{"compound": "GeSiO4", "space_group": "Cmmm, no. 65", "system": "uniaxial [100] strain of +1.6%", "method": "revPBE+D3(BJ)", "electron band mass [m_0]": 0.34}
{"compound": "LiGaS2", "space_group": "R3m", "method": "SevenNet-0 (machine-learned potential)", "remark": "without LO-TO splitting", "highest phonon wavenumber at q = 0 (without LO–TO splitting) [1/cm]": 417}